the gas-phase reaction AsH2(nPr) → AsH3 + propene was studied in transition-state theory on r2SCAN-D4//PBE0-D3(BJ) (remark: not checked against measurements), where its log10 of the high-pressure rate constant in s⁻¹ (200 °C) equals -13.0, its log10 of the high-pressure rate constant in s⁻¹ (300 °C) equals -8.3 and its log10 of the high-pressure rate constant in s⁻¹ (400 °C) equals -5.0.
Within transition-state theory on ωB97M-V//PBE0-D3(BJ), the gas-phase reaction La(NiPr2)3 → LaH(NiPr2)2 + iPrN=CMe2 (remark: not checked against measurements; the saddle lies below the separated products) is found to have a log10 of the high-pressure rate constant in s⁻¹ (200 °C) of 0.7, a log10 of the high-pressure rate constant in s⁻¹ (300 °C) of 4.3 and a log10 of the high-pressure rate constant in s⁻¹ (400 °C) of 6.0.
the gas-phase reaction BH2(OEt) → BH3 + MeCHO was studied in transition-state theory on ωB97M(2)//PBE0-D3(BJ) (remark: not checked against measurements; the saddle lies below the separated products), where its log10 of the high-pressure rate constant in s⁻¹ (200 °C) equals -9.6, its log10 of the high-pressure rate constant in s⁻¹ (300 °C) equals -5.5 and its log10 of the high-pressure rate constant in s⁻¹ (400 °C) equals -2.7.
Within transition-state theory on r2SCAN-D4//PBE0-D3(BJ), the gas-phase reaction SnEtCl3 → SnHCl3 + C2H4 (remark: not checked against measurements) is found to have a log10 of the high-pressure rate constant in s⁻¹ (200 °C) of -20.6, a log10 of the high-pressure rate constant in s⁻¹ (300 °C) of -14.7 and a log10 of the high-pressure rate constant in s⁻¹ (400 °C) of -10.6.
Within transition-state theory on r2SCAN-D4//PBE0-D3(BJ), the gas-phase reaction Zr(iBu)(NMe2)3 → ZrH(NMe2)3 + Me2C=CH2 (remark: not checked against measurements) is found to have a log10 of the high-pressure rate constant in s⁻¹ (200 °C) of 0.2, a log10 of the high-pressure rate constant in s⁻¹ (300 °C) of 2.4 and a log10 of the high-pressure rate constant in s⁻¹ (400 °C) of 4.1.
Within transition-state theory on PBE0-D3(BJ), the gas-phase reaction IrHBr2 → IrBr + HBr (remark: not checked against measurements; the saddle lies below the separated products; spin-orbit coupling is treated only roughly) is found to have a log10 of the high-pressure rate constant in s⁻¹ (200 °C) of -12.5, a log10 of the high-pressure rate constant in s⁻¹ (300 °C) of -7.5 and a log10 of the high-pressure rate constant in s⁻¹ (400 °C) of -3.9.
Within transition-state theory on CCSD(T)//PBE0-D3(BJ), the gas-phase reaction In(nPr)3 → InH(nPr)2 + propene (remark: not checked against measurements) is found to have a log10 of the high-pressure rate constant in s⁻¹ (200 °C) of -2.3, a log10 of the high-pressure rate constant in s⁻¹ (300 °C) of 0.5 and a log10 of the high-pressure rate constant in s⁻¹ (400 °C) of 2.6.
the gas-phase reaction GaMe2(tBu) → GaHMe2 + Me2C=CH2 was studied in transition-state theory on ωB97M-V//PBE0-D3(BJ) (remark: not checked against measurements), where its log10 of the high-pressure rate constant in s⁻¹ (200 °C) equals -5.0, its log10 of the high-pressure rate constant in s⁻¹ (300 °C) equals -2.0 and its log10 of the high-pressure rate constant in s⁻¹ (400 °C) equals 0.2.
the gas-phase reaction SiMe3(OEt) → SiHMe3 + MeCHO was studied in transition-state theory on ωB97M(2)//PBE0-D3(BJ) (remark: not checked against measurements), where its log10 of the high-pressure rate constant in s⁻¹ (200 °C) equals -20.6, its log10 of the high-pressure rate constant in s⁻¹ (300 °C) equals -14.7 and its log10 of the high-pressure rate constant in s⁻¹ (400 °C) equals -10.6.
Within transition-state theory on PBE0-D3(BJ), the gas-phase reaction AlH2(OEt) → AlH3 + MeCHO (remark: not checked against measurements; the saddle lies below the separated products) is found to have a log10 of the high-pressure rate constant in s⁻¹ (200 °C) of -5.0, a log10 of the high-pressure rate constant in s⁻¹ (300 °C) of -1.1 and a log10 of the high-pressure rate constant in s⁻¹ (400 °C) of 1.7.
Within transition-state theory on ωB97M-V//PBE0-D3(BJ), the gas-phase reaction BiH2(CF3) → BiH + CHF3 (remark: not checked against measurements; the products need a change of spin) is found to have a log10 of the high-pressure rate constant in s⁻¹ (200 °C) of -5.0, a log10 of the high-pressure rate constant in s⁻¹ (300 °C) of -1.8 and a log10 of the high-pressure rate constant in s⁻¹ (400 °C) of 0.5.
the gas-phase reaction Si(NEtMe)4 → SiH(NEtMe)3 + MeN=CHMe was studied in transition-state theory on ωB97M-V//PBE0-D3(BJ) (remark: not checked against measurements), where its log10 of the high-pressure rate constant in s⁻¹ (200 °C) equals -22.7, its log10 of the high-pressure rate constant in s⁻¹ (300 °C) equals -16.4 and its log10 of the high-pressure rate constant in s⁻¹ (400 °C) equals -12.0.
the gas-phase reaction Sb(OMe)3 → SbH(OMe)2 + HCHO was studied in transition-state theory on PBE0-D3(BJ) (remark: not checked against measurements), where its log10 of the high-pressure rate constant in s⁻¹ (200 °C) equals -7.6, its log10 of the high-pressure rate constant in s⁻¹ (300 °C) equals -4.0 and its log10 of the high-pressure rate constant in s⁻¹ (400 °C) equals -1.4.
the gas-phase reaction Ti(MeCp)(OiPr)3 → Ti(MeCp)H(OiPr)2 + Me2CO was studied in transition-state theory on PBE0-D3(BJ) (remark: not checked against measurements), where its log10 of the high-pressure rate constant in s⁻¹ (200 °C) equals -10.2, its log10 of the high-pressure rate constant in s⁻¹ (300 °C) equals -6.1 and its log10 of the high-pressure rate constant in s⁻¹ (400 °C) equals -3.2.
the gas-phase reaction Ta(NtBu)(NEtMe)3 → Ta(NtBu)(NHMe)(NEtMe)2 + C2H4 was studied in transition-state theory on ωB97M(2)//PBE0-D3(BJ) (remark: not checked against measurements), where its log10 of the high-pressure rate constant in s⁻¹ (200 °C) equals -17.6, its log10 of the high-pressure rate constant in s⁻¹ (300 °C) equals -12.2 and its log10 of the high-pressure rate constant in s⁻¹ (400 °C) equals -8.4.
Within transition-state theory on ωB97M(2)//PBE0-D3(BJ), the gas-phase reaction ZnH(NH2) → Zn + NH3 (remark: not checked against measurements) is found to have a log10 of the high-pressure rate constant in s⁻¹ (200 °C) of -18.3, a log10 of the high-pressure rate constant in s⁻¹ (300 °C) of -12.7 and a log10 of the high-pressure rate constant in s⁻¹ (400 °C) of -8.8.
Within transition-state theory on ωB97M-V//PBE0-D3(BJ), the gas-phase reaction SbH2(nPr) → SbH3 + propene (remark: not checked against measurements) is found to have a log10 of the high-pressure rate constant in s⁻¹ (200 °C) of -14.8, a log10 of the high-pressure rate constant in s⁻¹ (300 °C) of -9.8 and a log10 of the high-pressure rate constant in s⁻¹ (400 °C) of -6.3.
Within transition-state theory on ωB97M-V//PBE0-D3(BJ), the gas-phase reaction Sn(NHMe)4 → SnH(NHMe)3 + HN=CH2 (remark: not checked against measurements) is found to have a log10 of the high-pressure rate constant in s⁻¹ (200 °C) of -12.9, a log10 of the high-pressure rate constant in s⁻¹ (300 °C) of -8.3 and a log10 of the high-pressure rate constant in s⁻¹ (400 °C) of -5.1.
the gas-phase reaction SiH3Et → SiH4 + C2H4 was studied in transition-state theory on CCSD(T)//PBE0-D3(BJ) (remark: not checked against measurements), where its log10 of the high-pressure rate constant in s⁻¹ (200 °C) equals -24.8, its log10 of the high-pressure rate constant in s⁻¹ (300 °C) equals -18.2 and its log10 of the high-pressure rate constant in s⁻¹ (400 °C) equals -13.6.
the gas-phase reaction InMe2(NEtMe) → InHMe2 + MeN=CHMe was studied in transition-state theory on PBE0-D3(BJ) (remark: not checked against measurements), where its log10 of the high-pressure rate constant in s⁻¹ (200 °C) equals -1.6, its log10 of the high-pressure rate constant in s⁻¹ (300 °C) equals 1.0 and its log10 of the high-pressure rate constant in s⁻¹ (400 °C) equals 2.8.
the gas-phase reaction Ti(vinyl)(OMe)3 → TiH(OMe)3 + C2H2 was studied in transition-state theory on ωB97M-V//PBE0-D3(BJ) (remark: not checked against measurements), where its log10 of the high-pressure rate constant in s⁻¹ (200 °C) equals -9.5, its log10 of the high-pressure rate constant in s⁻¹ (300 °C) equals -5.5 and its log10 of the high-pressure rate constant in s⁻¹ (400 °C) equals -2.6.
Within transition-state theory on ωB97M-V//PBE0-D3(BJ), the gas-phase reaction W(NEtMe)6 → W(NHMe)(NEtMe)5 + C2H4 (remark: not checked against measurements) is found to have a log10 of the high-pressure rate constant in s⁻¹ (200 °C) of -17.7, a log10 of the high-pressure rate constant in s⁻¹ (300 °C) of -12.3 and a log10 of the high-pressure rate constant in s⁻¹ (400 °C) of -8.5.
Within transition-state theory on r2SCAN-D4//PBE0-D3(BJ), the gas-phase reaction W(OiPr)6 → W(OH)(OiPr)5 + propene (remark: not checked against measurements) is found to have a log10 of the high-pressure rate constant in s⁻¹ (200 °C) of -10.4, a log10 of the high-pressure rate constant in s⁻¹ (300 °C) of -6.1 and a log10 of the high-pressure rate constant in s⁻¹ (400 °C) of -3.0.
the gas-phase reaction SnH3(vinyl) → SnH2 + C2H4 was studied in transition-state theory on ωB97M-V//PBE0-D3(BJ) (remark: not checked against measurements), where its log10 of the high-pressure rate constant in s⁻¹ (200 °C) equals -12.9, its log10 of the high-pressure rate constant in s⁻¹ (300 °C) equals -8.3 and its log10 of the high-pressure rate constant in s⁻¹ (400 °C) equals -5.0.